[PET-OMat-S (machine-learned potential)] orthorhombic Na2PdAs2 in Cmcm: formation energy from the elements = -0.42 eV atom⁻¹